Simulation summary

When SiI3N(C(CH3)(NCH(CH3)2))(CH(CH3)2)* → iPr-amd* + SiI3* on the Ni-terminated δ-Ni2Si(100) surface (axes b < a < c) (iPr-amd: N,N'-diisopropylacetamidinate) is calculated with r2SCAN+rVV10//rev-vdW-DF2 (remark: not checked against measurements; a lower, chelated state may have been missed), the surface reaction energy ΔE, each adsorbate in its own cell is -2.12 eV.

When an O atom (bonded to 2 In and 3 Zn; to 2 In and 2 Zn without the defect; 2.66 Å from the defect) at an O vacancy holding one H (charge -1; as H on metal; the missing O was bonded to 1 In, 1 Ga and 2 Zn; nearest metals Zn at 1.6 Å, Zn at 1.9 Å, Ga at 2.2 Å, In at 2.6 Å and Ga at 3.0 Å) in amorphous InGaZnO4 cooled from the melt at 3 K/ps is calculated with HSE06 on r2SCAN geometries (remark: such values missed their lab check; a learned potential made the glass; metals trap two of the electrons, and in HSE06 such forms are almost never as stable as charge +1; the sign means little, as η is near 1), the ¹⁷O QCC (C_Q) is 1.61 MHz.

We ran PBEsol on HSE06 geometries on an O vacancy (charge 0; 4.7 Å into the amorphous SiO2 from the interface; nearest its centre are Si at 1.1 Å, Si at 1.4 Å and O at 2.1 Å) in a stack of SiO2/Si(110) (remark: atoms' shifts narrowly missed their lab check; one small model of the interface) and found that its Si 2p ΔBE due to the defect (initial state, single atom, r = 1.1 Å from the defect centre) is -0.22 eV, its Si 2p ΔBE due to the defect (initial state, single atom, r = 1.4 Å from the defect centre) is -0.24 eV, its O 1s ΔBE due to the defect (initial state, single atom, r = 2.1 Å from the defect centre) is 0.02 eV, its O 1s ΔBE due to the defect (initial state, single atom, r = 2.3 Å from the defect centre) is 0.00 eV, its initial-state ΔBE(O 1s) due to the defect (single atom, lower ΔBE of 2 site types 2.4 Å from defect center) is 0.05 eV and its defect-induced O 1s BE shift without final-state effects (one atom 2.4 Å from the defect center, higher signed value of the 2 site types there) is 0.13 eV.

When C at the Σ11 (332)[1-10] STGB of Cu (fcc) (interstitially segregated, 0.83 solute atoms per square nanometre) is calculated with PBEsol + Landauer transport (remark: the same calculation in r2SCAN missed its lab check on pure metals' clean boundaries; may not be converged), the solute-induced increase in specific grain boundary resistance is 0.063 fΩ m², the specific resistance (resistance × area) is 0.245 fΩ m², the average electron reflection coefficient is 21.6 % and the Landauer conductance per unit cross-sectional area is 0.8798 ×10¹⁵ S/m².

When the reactant complex of the gas-phase oxidative addition MoCp(CO)(NO) + CH3OH → MoH(CH3O)Cp(CO)(NO) (singlet) is calculated with ωB97M-V//ωB97X-D3(BJ) (ωB97X-V for some structures) (remark: not checked against measurements), the ΔH(298 K) relative to separated reactants is -107.6 kJ mol⁻¹.

We ran r2SCAN+rVV10 on an unsupported slab model of β-Ga2O3(100) built from 6 cation layers of the C2/m crystal (indexed using lattice parameters 12.2, 3.0 and 5.8 Å, 2×1 simulation cell, 1 H2O per 35 Å² added to each of the two surfaces) (remark: the same calculation in HSE06 missed its lab check; sensitive to the arrangement of H; the k-mesh can miss a band edge) and found that its ionisation energy from the bulk band edge (mean of both faces) is 6.55 eV.

We ran HISS on a regular Al-O bond near the interface of Al2O3 on GaN(0001) (1.6 Å into the amorphous Al2O3 from interface 1, the Ga face, (0001), of GaN against Al2O3, total charge 0, reaction: among the atoms of Al-O + H2, a step that breaks Ga-O, O-Al and H-H and forms Ga-H and O-H) (remark: one path at one site in one model; not checked against measurements) and found that its reaction energy ΔEr (EFS − EIS) is 0.37 eV.

When an O atom (bonded to 2 Si at 1.62 to 1.67 Å with an angle of 144°; 3.0 Å from the defect's centre; 1.0 Å into the amorphous SiO2 from the Si/SiO2 interface at the channel's upper face) at a Si dangling bond (backed by three Si) (charge 0; spin moment 1 μB; 0.8 Å into the Si from the Si/SiO2 interface at the channel's upper face) in a stack of HfO2/SiO2 on Si(001) (model 2) is calculated with r2SCAN ΔSCF on HSE06 geometries (remark: atoms' shifts narrowly missed their lab check; one small model of the interface; the mean of any spin-split line), the O 1s binding energy shift with respect to the same atom without the defect is -0.04 eV.

We ran r2SCAN+rVV10 on an isolated slab with 6 metal-atom layers built from bulk ferroelectric Pca21 Hf0.5Zr0.5O2 in the (100) orientation (spontaneous polarization along c, Hf/Zr/Hf/Zr plane sequence, top and bottom surfaces each with 1 HCl added per 26 Å²) (remark: not checked against measurements) and found that its tensile (+) or compressive (−) surface stress along the cell's 5.04 Å axis is -1.91 N/m, its surface stress f⊥ (perpendicular to the 5.04 Å cell edge, positive for tension) is -2.21 N/m and its absolute shear surface stress along the 5.04 Å lattice vector is 2.41 N/m.

When one Cr atom on free-standing pristine graphene is calculated with HSE06+rVV10 on r2SCAN+rVV10 geometries (remark: not checked against measurements; assumes that the spin changes freely), the through-plane migration barrier across the sheet from the landing site is 8.75 eV.

We ran r2SCAN+rVV10 on La-doped, O-deficient tetragonal Hf0.5Zr0.5O2 (P42/nmc) with La on 6.25% of cation sites and compensating vacancies on 1.56% of O sites (epitaxially strained to the (111) plane of the polar phase at -3% biaxial strain, in its own lowest-energy orientation, single Hf15Zr15La2O63 SQS) (remark: this method missed its lab check; the tetragonal cell is distorted, and is tetragonal only on average) and found that its total energy difference with respect to the Pca2_1 ferroelectric film is -50.4 meV per formula unit.

When N on O's site in amorphous In-Ga-Zn oxide (In:Ga:Zn = 1:1:4) (charge +1, as N bonded to an O, with O bonded to Zn at 1.99 Å, In at 2.24 Å, Zn at 2.27 Å, and N bonded to Ga at 1.88 Å, Ga at 1.94 Å, Zn at 1.94 Å) is calculated with r2SCAN (remark: a learned potential made the glass), the length of the O–N bond is 1.520 Å, the highest harmonic frequency from a partial Hessian of the defect atoms only is 830 cm⁻¹, the atoms-in-molecules (AIM) charge on that oxygen atom is -0.88 e and the atoms-in-molecules (AIM) charge on that nitrogen atom is -0.97 e.